First-principles data

crystal  space group  system  method  remark  workfunction [eV]  experiment
BaAlSi  P-6m2  (11-20) surface, 4.3 Å film  DFT (LDA)  -  3.19  -
(100) MnP-type nickel monosilicide surface  Pnma  5.1 Å thick  DFT-PBE  -  4.73  NiSi (Pnma): work function 4.82 eV
(100) CoNiSi2 surface  P2_1  13.2 Å thick  AM05  -  4.83  -
BaZrGe2  Pmn21  (100) surface, 7.8 Å film  DFT (LDA)  -  3.04  -
GeIn2Te4  R-3m  two-dimensional structure, 2L  DFT-r2SCAN  -  5.30  -
ZrSnSe2S2  -  two-dimensional structure  DFT-PBE  -  5.85  -
auricupride (AuCu3)  -  (111) surface, 6.4 Å thick  DFT-PBE  -  4.57  -
GaSbTe3  -  two-dimensional structure  DFT-PBEsol  doubtful  4.56  -
(11-20) CoAgAl surface  P3m1  5.6 Å thick  DFT-PBEsol  -  4.03  -
(11-20) L11 NiCu surface  R-3m  4.9 Å thick  DFT-PBEsol  -  4.64  -
Ti2HfCN2  I4/mmm  (110) surface, 8.9 Å film  DFT-PBEsol  -  3.02  -
cobalt disilicide  -  slab model of the (110) surface, about 8 Å thick, with iron in place of the outermost silicon  DFT-PBEsol  -  4.80  -